DFT results

According to HSE06 hybrid DFT, a beryllium substitutional on aluminum adjacent to a carbon substitutional on nitrogen in 2H-aluminum nitride (charge -1, spin 1/2, about C3v symmetry, nucleus: Al with 4 N at 1.89 to 1.93 Å, 2.94 Å from the atom with the most spin) (remark: the isotropic part lacks core polarization) has a principal ²⁷Al hyperfine coupling of smallest magnitude of -0.54 MHz, an aluminum-27 A-tensor principal value ranked second by magnitude of -1.91 MHz and a largest-magnitude principal component of A(²⁷Al) of -1.91 MHz. At the HSE06 hybrid DFT level, Ga on Al's site next to a vacancy of O in alpha-Al2O3 (space group R-3c) (charge +1, spin 1/2, about C1 symmetry, nucleus: Al with 5 O at 1.78 to 1.96 Å, 2.88 Å from the atom with the most spin) (remark: this charge is never the stable one; the isotropic part lacks core polarization) shows a principal ²⁷Al hyperfine coupling of smallest magnitude of 9.39 MHz, an aluminum-27 A-tensor principal value ranked second by magnitude of 9.55 MHz and a largest-magnitude principal component of A(²⁷Al) of 21.6 MHz.